Simulation summary

Calculations on Ba2MnCo3Sb4 in C222 with HSE06 (remark: doubtful: it includes the strain energy of another functional's geometry) yield an excess enthalpy over a mechanical mixture of I4/mmm BaCo2Sb2 and I4/mmm BaMn2Sb2 of 24.30 meV atom⁻¹.